Sn–O bond cleavage in Sn(CH$_3$)(OH)$_2$-OSn(OH)$_2$CH$_3$ (tin-oxo photoresist cluster model) by H$_3$PO$_4$ in aqueous solution (with 3 extra explicit water molecules and 1 M etchant, route where the new group first attaches to the metal) was studied in LC-ωPBE-D3(BJ)/SMD//B3LYP-D4 (remark: this method missed its lab check; no saddle was found, so a constrained structure stands in for it; includes the metal's uptake of water; the metal may hold too few waters; forms with a further bridge, which can be much lower, were left out), where its relative Gibbs energy of TS1 (Sn-O formation, 25 °C, separated reactants taken as zero) equals -17.6 kJ mol⁻¹ and its Gibbs free energy of TS3 (Sn-O bond cleavage) relative to the separated reactants at 25 °C equals -28.1 kJ mol⁻¹.

Ge–Ge bond rupture on OH⁻ attack in aqueous medium (germanium represented by the cluster GeH$_2$F–GeH$_3$) (1 M etchant, 3 more waters treated explicitly, associative channel) was studied in PBE0-D3(BJ)/SMD//B3LYP-D4 (remark: this method missed its lab check; no saddle was found, so a constrained structure stands in for it; in ωB97M-V/SMD it lies below a neighboring minimum, so is no barrier from that side), where its relative Gibbs energy of TS1 (Ge-O formation, 25 °C, separated reactants taken as zero) equals 31.0 kJ mol⁻¹.

Within r²SCAN-D4/SMD//B3LYP-D4, Si–O bond scission in Si(OH)$_3$-OSiH$_3$, a molecular model of SiO$_2$, via acidic hydrolysis with H$_3$O⁺ in water (1 further explicit water, etchant at 1 mol/L, associative path) (remark: this method missed its lab check; in ωB97M-V/SMD it lies below a neighboring minimum, so is no barrier from that side; with so few waters the separated reactants lie too high, so the etchant seems too reactive) is found to have a free energy of TS1 (Si–O formation with H transfer) relative to the isolated reactants at 25 °C of 72.9 kJ mol⁻¹ and a ΔG(separated reactants → TS2) for Si–O bond cleavage with transfer of hydrogen at 25 °C of 79.0 kJ mol⁻¹.

Si-Cl bond breaking on halogen-etched silicon with H2O as the attacking species (Si(SiH$_3$)$_3$-Cl cluster, aq.) (associative route in pure H₂O, 3 explicit waters in addition to the reactants) was studied in LC-ωPBE-D3(BJ)/SMD//B3LYP-D4 (remark: this method missed its lab check; no saddle was found, so a constrained structure stands in for it), where its relative Gibbs energy of TS1 (Si-O formation, 25 °C, separated reactants taken as zero) equals 25.4 kJ mol⁻¹.

Within LC-ωPBE-D3(BJ)/SMD//B3LYP-D4, the oxidative attack of aqueous H$_2$O$_2$ on the Si–C bond of the Si(OSiH$_3$)$_3$-CH$_3$ cluster used to model a low-κ organosilicate (reactants plus 3 explicit H2O, etchant conc. 1 M, multistep oxidative route) (remark: this method missed its lab check; in ωB97M-V/SMD it lies below a neighboring minimum, so is no barrier from that side) is found to have a ΔG$_{TS1}$ vs. isolated reactants (Si–O bond making plus 2 H transfers, T = 25 °C) of 105.2 kJ mol⁻¹.

the attack of aqueous HF on Si(SiH$_3$)$_2$(OH)–H (molecular model of Si) with Si–H bond rupture (1 M etchant, 3 more waters treated explicitly, associative channel) was studied in LC-ωPBE-D3(BJ)/SMD//B3LYP-D4 (remark: this method missed its lab check; in ωB97M-V/SMD it lies below a neighboring minimum, so is no barrier from that side), where its ΔG$_{TS1}$ vs. isolated reactants (Si–F bond making plus 2 H transfers, T = 25 °C) equals 57.5 kJ mol⁻¹.

Within ωB97M-V/C-PCM//B3LYP-D4, OH⁻-mediated Si–O bond scission in the SiO$_2$ model cluster Si(OSiH$_3$)$_2$F-OSiH$_3$ in water (1 M etchant, 3 more waters treated explicitly, associative channel) (remark: this method missed its lab check; no saddle was found, so a constrained structure stands in for it) is found to have a relative Gibbs energy of TS1 (Si-O formation, 25 °C, separated reactants taken as zero) of 47.0 kJ mol⁻¹.

W–O bond cleavage in WO$_2$(OH)-OWO$_2$OH (WO$_3$ cluster model) by two HF molecules in aqueous solution (3 extra explicit H2O, [preassociated etchant] = 1 M, via initial coordination of the entering group to the metal) was studied in ωB97M-V/SMD//B3LYP-D4 (remark: this method missed its lab check; in ωB97M-V/SMD it lies below a neighboring minimum, so is no barrier from that side; includes the metal's uptake of water; the metal may hold too few waters; forms with a further bridge, which can be much lower, were left out), where its relative Gibbs energy of TS1 (W-F formation, 25 °C, separated reactants taken as zero) equals 13.6 kJ mol⁻¹.

Within PBE0-D3(BJ)/SMD//B3LYP-D4, the aqueous H$_3$PO$_4$ etch reaction that breaks the In-O bond of [In(OH)$_3$-OSi(OH)$_3$]⁻ (In-silicate model cluster) (with 3 extra explicit water molecules and 1 M etchant, route where the new group first attaches to the metal) (remark: this method missed its lab check; no saddle was found, so a constrained structure stands in for it; includes the metal's uptake of water; the metal may hold too few waters; forms with a further bridge, which can be much lower, were left out) is found to have a relative Gibbs energy of TS1 (In-O formation, 25 °C, separated reactants taken as zero) of -35.3 kJ mol⁻¹.

Within LC-ωPBE-D3(BJ)/SMD//B3LYP-D4, the aqueous cleavage of the Si-H bond of Si(OSiH3)2(SiH3)-H (a cluster model of silicon's native oxide) by F⁻ (1 M etchant, 3 more waters treated explicitly, associative channel) (remark: this method missed its lab check; no saddle was found, so a constrained structure stands in for it) is found to have a relative Gibbs energy of TS1 (Si-F formation, 25 °C, separated reactants taken as zero) of 58.1 kJ mol⁻¹.

Within ωB97M-V/C-PCM//B3LYP-D4, the aqueous cleavage of the Si-O bond of SiF3-OSi(CH3)3 (a cluster model of a silylated oxide or low-k film) by acid hydrolysis with H3O⁺ (3 further explicit waters, etchant at 1 mol/L, associative path) (remark: this method missed its lab check; no saddle was found, so a constrained structure stands in for it) is found to have a relative Gibbs energy of TS1 (Si-O formation, 25 °C, separated reactants taken as zero) of 77.6 kJ mol⁻¹.

Within r²SCAN-D4/SMD//B3LYP-D4, F⁻-induced Ge–H bond scission in the SiGe model cluster Ge(SiH$_3$)$_2$(OH)–H in water (1 M etchant, 3 more waters treated explicitly, associative channel) (remark: this method missed its lab check; no saddle was found, so a constrained structure stands in for it) is found to have a relative Gibbs energy of TS1 (Ge-F formation, 25 °C, separated reactants taken as zero) of 61.7 kJ mol⁻¹.

OH⁻-mediated cleavage of the Si–O bond of SiF$_2$-O in cyclic SiF$_2$O(SiH$_2$O), a molecular model of strained SiO$_2$, in water (1 M etchant, 3 more waters treated explicitly, associative channel) was studied in r²SCAN-D4/SMD//B3LYP-D4 (remark: this method missed its lab check; no saddle was found, so a constrained structure stands in for it; in ωB97M-V/SMD it lies below a neighboring minimum, so is no barrier from that side), where its free energy of TS1 (Si–O formation with H transfer) relative to the isolated reactants at 25 °C equals 32.8 kJ mol⁻¹.

Within ωB97M-V/C-PCM//B3LYP-D4, the aqueous cleavage of the Si-Si bond of SiF2-Si on an edge of a ten-atom cage cut from silicon and capped with H, as on a (100) face (a cluster model of silicon) by OH⁻ (3 further explicit waters, etchant at 1 mol/L, associative path) (remark: this method missed its lab check; no saddle was found, so a constrained structure stands in for it) is found to have a free energy of TS1 (Si–O formation with H transfer) relative to the isolated reactants at 25 °C of 43.7 kJ mol⁻¹ and a free energy of the Si–Si cleavage transition state TS2 at 25 °C relative to the reactants at infinite separation of -48.8 kJ mol⁻¹.

the Si(GeH$_3$)$_2$(OH)-GeH$_3$ + H$_2$O$_2$ reaction in water (Si–Ge bond oxidation, cluster model of SiGe) (reactants plus 3 explicit H2O, etchant conc. 1 M, multistep oxidative route) was studied in PBE0-D3(BJ)/SMD//B3LYP-D4 (remark: this method missed its lab check; in ωB97M-V/SMD it lies below a neighboring minimum, so is no barrier from that side), where its free energy of TS1 (Si–O formation with H transfer) relative to the isolated reactants at 25 °C equals 71.6 kJ mol⁻¹.

the aqueous cleavage of the P-O bond of [PH(O)2-OCH2CH3]⁻ by OH⁻ (1 M etchant, 3 more waters treated explicitly, associative channel) was studied in ωB97M-V/C-PCM//B3LYP-D4 (remark: this method missed its lab check; in ωB97M-V/SMD it lies below a neighboring minimum, so is no barrier from that side; continuum solvation is poor at so high a charge), where its relative Gibbs energy of TS1 (P-O formation, 25 °C, separated reactants taken as zero) equals 129.1 kJ mol⁻¹ and its ΔG(separated reactants → TS2) for P–O bond cleavage with transfer of hydrogen at 25 °C equals 125.4 kJ mol⁻¹.

Within r²SCAN-D4/SMD//B3LYP-D4, the aqueous cleavage of the Ge-N bond of Ge(OH)3-NH2 (a cluster model of the oxidised surface of a nitride of Ge) by HF with H3O⁺ (3 further explicit waters, etchant at 1 mol/L, its parts already together, associative path) (remark: this method missed its lab check; in ωB97M-V/SMD it lies below a neighboring minimum, so is no barrier from that side) is found to have a free energy of TS1 (Ge–F formation with H transfer) relative to the isolated reactants at 25 °C of -23.0 kJ mol⁻¹.

Si-N bond breaking by H2O (aqueous, Si3N4 cluster model SiF$_3$-NH$_2$) (associative route in pure H₂O, 3 explicit waters in addition to the reactants) was studied in r²SCAN-D4/SMD//B3LYP-D4 (remark: this method missed its lab check; no saddle was found, so a constrained structure stands in for it), where its relative Gibbs energy of TS1 (Si-O formation, 25 °C, separated reactants taken as zero) equals 19.0 kJ mol⁻¹.

the NH$_3$-assisted Si(NH$_2$)$_3$-NH$_2$ + H2O reaction (aqueous Si–N cleavage, silicon nitride cluster model) (1 M etchant, 3 more waters treated explicitly, associative channel) was studied in ωB97M-V/SMD//B3LYP-D4 (remark: this method missed its lab check; in ωB97M-V/SMD it lies below a neighboring minimum, so is no barrier from that side), where its free energy of TS1 (Si–O formation with H transfer) relative to the isolated reactants at 25 °C equals 67.3 kJ mol⁻¹ and its Gibbs energy ΔG of transition state 2 (transfer of hydrogen) relative to the infinitely separated reactants at 25 °C equals 68.8 kJ mol⁻¹.

Within PBE0-D3(BJ)/SMD//B3LYP-D4, the aqueous cleavage of the Si-O bond of SiH2(OSiH3)-OSiH3 (a cluster model of hydrogen silsesquioxane) by water (3 further explicit waters, in pure water, associative path) (remark: this method missed its lab check; in ωB97M-V/SMD it lies below a neighboring minimum, so is no barrier from that side; the vibrations don't confirm a saddle) is found to have a relative Gibbs energy of TS1 (Si-O formation, 25 °C, separated reactants taken as zero) of 43.5 kJ mol⁻¹.

water-induced Si–O bond rupture in a low-κ organosilicate modeled as a Si(CH$_3$)$_2$(OH)-OSiH$_3$ cluster in aqueous solution (associative route in pure H₂O, 3 explicit waters in addition to the reactants) was studied in LC-ωPBE-D3(BJ)/SMD//B3LYP-D4 (remark: this method missed its lab check; in ωB97M-V/SMD it lies below a neighboring minimum, so is no barrier from that side), where its ΔG$_{TS1}$ vs. isolated reactants (Si–O bond making plus 2 H transfers, T = 25 °C) equals 117.1 kJ mol⁻¹ and its ΔG(TS2, Si–O cleavage + 2 H transfers) vs. separated reactants at 25 °C equals 126.9 kJ mol⁻¹.

HF$_2$⁻-mediated Si–Ge bond scission in the SiGe model cluster SiH(GeH$_3$)F-GeH$_3$ in water (1 M etchant, 3 more waters treated explicitly, associative channel) was studied in r²SCAN-D4/SMD//B3LYP-D4 (remark: this method missed its lab check; no saddle was found, so a constrained structure stands in for it), where its relative Gibbs energy of TS1 (Si-F formation, 25 °C, separated reactants taken as zero) equals 33.9 kJ mol⁻¹ and its ΔG(isolated reactants → transition state 2) for cleavage of the Si–Ge bond at 25 °C equals 48.3 kJ mol⁻¹.

the aqueous reaction in which F⁻ breaks the Ge-Ge bond of the Ge model cluster Ge(GeH$_3$)$_2$F-GeH$_3$ (1 M etchant, 3 more waters treated explicitly, associative channel) was studied in ωB97M-V/C-PCM//B3LYP-D4 (remark: this method missed its lab check; no saddle was found, so a constrained structure stands in for it; in ωB97M-V/SMD it lies below a neighboring minimum, so is no barrier from that side), where its relative Gibbs energy of TS1 (Ge-F formation, 25 °C, separated reactants taken as zero) equals 37.2 kJ mol⁻¹.

aqueous Si–Si hydrolysis of the silicon model cluster SiH$_2$F–SiH$_3$ (associative route in pure H₂O, 3 explicit waters in addition to the reactants) was studied in PBE0-D3(BJ)/SMD//B3LYP-D4 (remark: this method missed its lab check; in ωB97M-V/SMD it lies below a neighboring minimum, so is no barrier from that side), where its ΔG$_{TS1}$ vs. isolated reactants (Si–O bond making plus 2 H transfers, T = 25 °C) equals 54.6 kJ mol⁻¹.